Calculations on Ti3NiAl2C [Fd-3m] with r²SCAN yield a formation energy per atom of -0.75 eV/atom.